Simulation summary

* SrCo₂TeO₆ (R3, rhombohedral): r2SCAN+U maximum local moment m_max 2.64 μB, magnetization 0.00 T, lowest energy among non-FM spin configurations, referenced to FM -5 meV per magnetic atom
* KNiRuF₆ (P1, triclinic): DFT-r2SCAN maximum local moment m_max 1.70 μB, magnetization 0.08 T, lowest energy among non-FM spin configurations, referenced to FM -5 meV per magnetic atom